[DFT (r2SCAN)] Zr2GeTe (10-10) surface (P63/mmc, No. 194): work function Φ = 3.95 eV
[DFT (r2SCAN)] Nb5W3 (R-3m), (11-20) surface: work function Φ = 4.59 eV
[DFT (r2SCAN)] Nb2V3Si4 (P21/c), (11-1) surface: work function Φ = 4.65 eV
[r²SCAN+rVV10] SrGe2 (P-3m1), (01-11) surface: work function Φ = 3.76 eV